Calculated properties

| crystal | symmetry | case | method | result |
|---|---|---|---|---|
| ZrB2 | P6/mmm | added Sb atom, having taken the site of one B, which it pushed off | r2SCAN | Sb Bader charge -0.75 e; atomic magnetic moment of antimony 0 μ_B; defect relaxation volume 33.2 Å^3; shortest antimony-boron distance 2.14 Å; shortest antimony-zirconium distance 2.68 Å |
| platinum dialuminide | Fm-3m | vacancy-assisted Sb migration, on Al's site, paired with a vacancy of Al | r2SCAN | net Bader charge of the Sb atom in the transition state 0.32 e; local magnetic moment on Sb in the transition state 0 μ_B; V_rel (saddle point) 3.7 Å^3; nearest antimony-platinum distance at the transition state 2.55 Å; nearest antimony-aluminum distance at the transition state 3.02 Å |